Simulation summary

We ran DFT (PBEsol) on BaSrLa2CoTe2O12 (R3) and found that its net moment is 0.16 μB/atom.

When the (100) surface of AsIrSb (P2₁/c) (thickness t = 11.6 Å) is calculated with DFT (r2SCAN), the mean distance to the nearest neighbour is 2.481 Å, the distance between the film's outermost nuclei is 9.760 Å and the shortest distance between two atoms is 2.369 Å.